Simulation summary

rev-vdW-DF2 run on chlorine-assisted activation HI* + Cl* → HCl* + I* on Ru(0001) precovered with 5.9 Cl per nm², 1.02 nm² cell (remark: the barrier may be too low, as DFT didn't follow the whole path; DFT didn't follow the whole path) finished: TS I···H distance (bond cleavage) = 1.69 Å, d_TS(H-Cl), forming bond = 2.11 Å, rigid-slab imaginary frequency at the first-order saddle point, given as a positive number = 10 cm-1, net charge on the adsorbate at the saddle point (Bader partitioning) = -0.26 e, ZPE difference between transition state and initial state = -0.01 eV